Calculated properties

Q: What does r²SCAN+rVV10 give for an adatom of Zr on free-standing monolayer ZrNCl (β) (remark: depends on the cell's size; the same atoms are lower as another defect; not checked against measurements)?
A: The charge-neutral formation energy, hcp Zr reference is 2.90 eV.